Simulation summary

atomic Co adsorbed on Al/Co-terminated CoAl(110) by RPBE//rev-vdW-DF2 (remark: the same calculation in rev-vdW-DF2 missed its lab check; may include the slab's own magnetism; the program warned about an electronic state) -> formation energy relative to Co(s) 0.70 eV
F on O's site in amorphous In-Zn oxide (In:Zn = 1:3), at an O site originally bonded to Zn at 1.92 Å, Zn at 1.96 Å, Zn at 1.99 Å, Zn at 2.02 Å, Fermi level at the conduction band minimum, against ½F2 and ½O2 by DD-PBE0 (remark: a learned potential made the glass; not checked against measurements; one site in one model; includes a lasting rearrangement of the glass) -> formation energy in charge state +1 -1.32 eV, formation energy in charge state -1 0.79 eV